- ordered In0.75Ga0.25P (P-43m): MACE-MPA-0 (machine-learned potential) formation energy -0.27 eV per atom
- Si3Sb4 (P63/m): PET-OMat-S (machine-learned potential) elastic constant C44 9.25 GPa, Poisson's ratio (Hill average) 0.376, longitudinal speed of sound in a polycrystal 3.378 km/s, transverse speed of sound in a polycrystal 1.506 km/s, elastic Debye temperature 157.7 K
- Co3NiB2 (Fmm2): WC density of states within about 0.2 eV of the Fermi level 1.205 states/eV per atom, spin polarisation near the Fermi level -51.94 %, largest spin moment on one atom 0.856 μB
- ordered GaSb0.25As0.75 (P-43m), in the In4SbAs3 lattice: GFN1-xTB (tight binding) longitudinal speed of sound in a polycrystal 3.456 km/s, transverse speed of sound in a polycrystal 2.170 km/s, elastic Debye temperature 229.7 K
- Cd3HgSTe3 (Pm): Stillinger-Weber (force field) (remark: without LO-TO splitting) highest zone-center phonon frequency 325 cm⁻¹
- CoNi3Al4 (Im-3m), (001) in-plane biaxial strain of -0.5%: PBEsol net magnetic moment 0.10 μB per atom
- Sr3Hf3Al16 (C2/m): PBE formation energy -0.17 eV per atom
- CuSbCl2I2 (P3m1), at 2 GPa: PBE+D3+U density of states within about 0.2 eV of the Fermi level 0.369 states/eV per atom
- WSSe, nanosheet: r2SCAN (remark: doubtful) ionization potential 6.01 eV
- Na4Mg2SeS3 (Fmm2), uniaxial strain ε = +1.5% along [010]: PBE0@PBE calculated smallest direct gap 4.292 eV
- YScAl2N4 (Pmm2), -3% biaxial strain in the (001) plane: PBE lattice constant a 2.987 Å, lattice constant b 4.454 Å, lattice constant c 6.280 Å, density 4.847 g/cm³, mean distance to the nearest neighbour 2.082 Å, shortest distance from N to its first shell of neighbours 2.002 Å
- GaP (P4/mmm): PBEsol formation energy 0.23 eV per atom [expt.: GaP (cubic, F-43m): formation enthalpy = -0.529 eV/atom]
- SnGeSb2Te5 (Cm), (010) in-plane biaxial strain of -1%: PBEsol lattice constant a 13.34 Å, lattice constant b 6.104 Å, lattice constant c 9.394 Å, density 6.498 g/cm³, mean distance to the nearest neighbour 2.903 Å, shortest distance from Te to its first shell of neighbours 2.823 Å [expt.: unstrained SnGeSb2Te5 (trigonal, P-3m1): density = 6.46 g/cm³ (X-ray density)]
- K2AuPCl6 (Fm-3m): PET-OMat-S (machine-learned potential) lowest optical phonon at the zone centre (negative if imaginary) -39.41 cm⁻¹
- Nb3MoN4 (Pmm2), uniaxial strain ∥ [010]: +4.5%, transverse dimensions constant: LAK density of states within about 0.2 eV of the Fermi level 0.295 states/eV per atom
- Ta8CN7 (Pm), uniaxial strain ε = +1.5% along [100]: PET-MAD-S 1.6 (machine-learned potential) volume 13.2 Å³ per atom
- BaPbTi2O6 (Pmm2), +0.8% biaxial strain in the (010) plane: PBEsol longest distance from Pb to its first shell of neighbours 2.819 Å, strain normal to the (010) plane -0.520 %
- Cd3ZnTe2Se2 (Amm2), -1.2% uniaxial strain along [001]: GLLB-SC mean electron effective mass 0.09 electron masses
- Ta2C (Pbcn): PBEsol density of states within about 0.4 eV of the Fermi level 0.363 states/eV per atom
- hcp Cd: PW91 density of states within about 0.2 eV of the Fermi level 0.219 states/eV per atom
- BN, nanosheet, both in-plane lattice constants changed by +0.8%: HSE06 electron affinity 0.96 eV
- PtPdSi2 (Pmn21): PBE density of states within about 0.4 eV of the Fermi level 0.274 states/eV per atom, energy relative to the P21/m order 4.143 meV/atom
- SrCaTi2O6 (P4/mmm), in the SrCaZr2O6 lattice: revPBE (remark: doubtful) mean electron effective mass 0.68 electron masses
- Mg7V (Fm-3m): MACE-MPA-0 (machine-learned potential) (remark: not the ground state) shear modulus (Hill average) 19.84 GPa, Young's modulus (Hill average) 51.28 GPa, elastic constant C11 52.02 GPa, elastic constant C12 35.65 GPa, elastic constant C44 35.37 GPa, Poisson's ratio (Hill average) 0.292
- CdZnSn2O6 (R3), (10-10) in-plane biaxial strain of +3%: MACE-MPA-0+D3(BJ) (machine-learned potential) volume 12.8 Å³ per atom
- WRu (Fd-3m): r2SCAN density of states within about 0.4 eV of the Fermi level 0.735 states/eV per atom, energy relative to the R-3m order -14.11 meV/atom
- ordered Ga0.5Al0.5Sb (Cm), uniaxial strain ε = -0.8% along [001]: PBE hole mass (harmonic mean over directions) 0.141 m_e
- WMoS2Se2 (P3m1), (0001) in-plane biaxial strain of -4.5%, no out-of-plane cell relaxation: r2SCAN+D3(BJ) energy relative to the unstrained cell 71.96 meV/atom, mean in-plane stress, positive in tension -14.72 GPa
- SnPt2Sb2Te6 (R3m), (0001) in-plane biaxial strain of -2%: r2SCAN+rVV10 density of states within about 0.4 eV of the Fermi level 0.448 states/eV per atom
- Ta3CN2 (Pmm2), uniaxial strain ε = -1.6% along [100]: PBEsol density of states within about 0.4 eV of the Fermi level 0.238 states/eV per atom, energy relative to the unstrained cell 5.877 meV/atom, uniaxial stress, positive in tension -10.40 GPa
- LaYS3 (P3m1): PBE volume 25.2 Å³ per atom
- HfSi2C3 (P3m1): LDA hole mass (harmonic mean over directions) 2.212 m_e